With r2SCAN, we obtain for a (001) slab of Mg<sub>2</sub>LaNi (space group Cmcm, orthorhombic) (16.5-Å-thick slab) (remark: doubtful: it includes the strain energy of another functional's geometry) a surface formation energy of 0.98 J m-2.
Calculations on a (001) slab of orthorhombic platinum monogermanide (15.2-Å-thick slab) with optB88-vdW yield a WF of 4.79 eV.
With PBE+D3(BJ), we obtain for a 2D sheet of VSnS<sub>4</sub> (space group C2/m, monoclinic) (1 monolayer) an energy of cleavage of 0.43 J m-2.
With PBE+D3(BJ), we obtain for a (11-20) slab of GaAlNAs (space group P3m1, trigonal) (5.4-Å-thick slab) a valence band maximum below the vacuum level of 5.11 eV.
Calculations on an As substitutional on P in HfPN<sub>3</sub> (space group Amm2, orthorhombic) (1 out of 6) with r2SCAN yield a lattice parameter a of 2.983 Å, a unit cell dimension b of 5.509 Å, a unit-cell parameter c of 8.757 Å, an average distance from the impurity site to the 4 nearest atoms of 1.814 Å and a change in average atomic volume of 1.750 %.
Calculations on HfZrC<sub>2</sub> (space group P4/mmm, tetragonal) with LDA yield an average DOS within approximately ±0.2 eV of the Fermi level of 0.144 states/eV per atom.
With PBE, we obtain for Fe<sub>2</sub>Ni (space group I4/mmm, tetragonal) an average DOS within approximately ±0.2 eV of the Fermi level of 0.802 states/eV per atom, an average v<sub>F</sub> of 3.615 10⁵ m/s, a spin polarization P close to the Fermi level of -36.03 % and a maximum spin magnetic moment on a single atom of 2.505 Bohr magnetons.
Calculations on AgAuNi<sub>4</sub>Sn<sub>4</sub> (space group Pm, monoclinic) with PBEsol yield an average DOS within approximately ±0.4 eV of the Fermi level of 0.360 states/eV per atom.